DFT results

| Crystal | Symmetry | Theory | Result |
|---|---|---|---|
| CuC4N10H10Cl2 | P-1 | r²SCAN+rVV10 | me* (14° from [11̄1]) 14 m₀; me* (8° from [11̄1̄]) 20 m₀ |
| MgBe2H6 | Ibam | DFT (r2SCAN) | electron effective mass along b 0.46 m₀; electron m* (∥ c) 0.69 m₀; a-axis electron effective mass 0.79 m₀ |
| orthorhombic MgAlON | Pca2₁ | DFT (r2SCAN) | electron effective mass along b 0.33 m₀; a-axis electron effective mass 0.35 m₀; electron m* (∥ c) 0.35 m₀ |
| CuPO4 | P21/c | DFT (r2SCAN) | effective electron mass at 19° to the c direction 1.4 m₀; electron effective mass along b 2.7 m₀; electron mass in a direction 19° away from the perpendicular to the b–c plane 21 m₀ |
| rhombohedral BiIn₂CrO₆ | R3 | r²SCAN+U | in-plane (ab) electron effective mass 1.2 m₀; electron m* (∥ c) 0.99 m₀ |
| monoclinic Li₅PuO₅ | C2/m | DFT (r2SCAN) | me* at 6° from a 20 m₀ |
| triclinic Mn₃OF₈ | P1̄ | r²SCAN+U | me* (4° from [11̄0]) 2.0 m₀; me* (19° from [110]) 9.2 m₀; conduction-band effective mass at 19° from the normal to the (001) plane 34 m₀ |
| orthorhombic Na₂CdGeF₈ | Cmmm | DFT (r2SCAN) | a-axis electron effective mass 0.57 m₀; electron m* (∥ c) 0.60 m₀; electron effective mass along b 0.72 m₀ |
| alpha-magnesium pyrophosphate | - | DFT (r2SCAN) | electron mass in a direction 19° away from the perpendicular to the b–c plane 0.47 m₀; electron effective mass along b 0.48 m₀; effective electron mass at 19° to the c direction 0.50 m₀ |
| monoclinic In₂F₃ | C2/m | DFT (r2SCAN) | effective electron mass at 11° to the c direction 0.44 m₀; electron effective mass along b 0.84 m₀; electron mass in a direction 11° away from the perpendicular to the b–c plane 0.88 m₀ |
| AgCrBr4 | P2/m | r²SCAN+U+rVV10 | electron effective mass along b 0.96 m₀; me* at 3° from a 37 m₀ |
| trigonal Li₂SeBr₆ | P3̄1m | r²SCAN+rVV10 | in-plane (ab) electron effective mass 1.2 m₀; electron m* (∥ c) 0.80 m₀ |
| rhombohedral CsKRe₂O₈ | R3̄m | DFT (r2SCAN) | in-plane (ab) electron effective mass 6.6 m₀; electron m* (∥ c) 4.0 m₀ |
| monoclinic Ca₃Ce₂PuN₆ | C2/m | DFT (r2SCAN) | me* at 3° from a 6.0 m₀; conduction-band effective mass at 3° from the normal to the (001) plane 15 m₀ |
| triclinic C₂₈H₈F₁₀S₄ | P1̄ | r²SCAN+rVV10 | effective electron mass at 18° to the c direction 0.52 m₀; electron mass in a direction 6° away from the perpendicular to the b–c plane 2.8 m₀; me* at 18° from b 9.2 m₀ |
| trigonal LiTaCl₆ | P3̄1m | r²SCAN+rVV10 | in-plane (ab) electron effective mass 36 m₀; electron m* (∥ c) 1.2 m₀ |
| monoclinic K₂Na₂P₂S₆ | C2/m | r²SCAN+rVV10 | electron effective mass along b 0.77 m₀; electron mass in a direction 4° away from the perpendicular to the b–c plane 0.81 m₀; effective electron mass at 4° to the c direction 2.9 m₀ |
| monoclinic CsKHfS₃ | C2/c | r²SCAN+rVV10 | me* (9° from [101̄]) 1.1 m₀; me* (5° from [101]) 2.3 m₀; electron effective mass along b 3.1 m₀ |
| orthorhombic Mg₃AlSb₃ | Pnma | DFT (r2SCAN) | a-axis electron effective mass 0.30 m₀; electron effective mass along b 0.42 m₀; electron m* (∥ c) 0.66 m₀ |
| monoclinic Cs₂Mo₇O₂₂ | C2/c | DFT (r2SCAN) | electron effective mass along b 3.1 m₀; electron mass in a direction 17° away from the perpendicular to the b–c plane 9.1 m₀ |
| trigonal CaAg₆Cl₈ | P3̄ | r²SCAN+rVV10 | in-plane (ab) electron effective mass 0.29 m₀; electron m* (∥ c) 0.50 m₀ |
| K2SrP4O12 | I-4 | DFT (r2SCAN) | in-plane (ab) electron effective mass 0.53 m₀; electron m* (∥ c) 0.57 m₀ |
| monoclinic Li₃NpS₄ | P2/c | DFT (r2SCAN) | electron m* (∥ c) 3.8 m₀; electron effective mass along b 4.8 m₀ |
| triclinic Cu₃V₂F₁₂·12H₂O | P1̄ | r²SCAN+U | me* (9° from [11̄0]) 43 m₀ |
| orthorhombic C₅H₅NOS | Pna2₁ | r²SCAN+rVV10 | electron m* (∥ c) 6.0 m₀; electron effective mass along b 7.4 m₀; a-axis electron effective mass 22 m₀ |
| monoclinic LiCa₂AcSe₄ | P2/m | r²SCAN+rVV10 | [101]-direction electron mass 0.31 m₀; electron effective mass along b 0.32 m₀; [101̄]-direction electron mass 3.2 m₀ |
| monoclinic TlRhF₄ | C2/c | DFT (r2SCAN) | effective electron mass at 10° to the c direction 2.3 m₀; electron effective mass along b 2.4 m₀; electron mass in a direction 10° away from the perpendicular to the b–c plane 11 m₀ |
| triclinic barium germanate (BaGeO₃) | P1̄ | DFT (r2SCAN) | me* at 5° from a 0.43 m₀; effective electron mass at 4° to the b* axis 0.44 m₀; effective electron mass at 2° to the c direction 0.47 m₀ |
| monoclinic barium carbonate | - | DFT (r2SCAN) | effective mass of electrons along the ab-plane normal 0.91 m₀; electron effective mass along b 1.2 m₀; a-axis electron effective mass 5.3 m₀ |
| monoclinic C₁₀H₁₈O₆Zn | P2₁/c | r²SCAN+rVV10 | electron m* (∥ c) 0.82 m₀; electron effective mass along b 12 m₀ |
| orthorhombic cadmium chromate (CdCrO₄) | Cmcm | DFT (r2SCAN) | electron effective mass along b 1.7 m₀; electron m* (∥ c) 2.3 m₀; a-axis electron effective mass 7.6 m₀ |
| MgMnO2 | P21/m | r²SCAN+U | electron mass in a direction 15° away from the perpendicular to the b–c plane 0.36 m₀; me* perpendicular to that axis 0.35 m₀ |